Computed values

Within r2SCAN+rVV10, Hg2ZnS3 in No. 19 is found to have a total magnetic moment per atom of 0.00 μB per atom.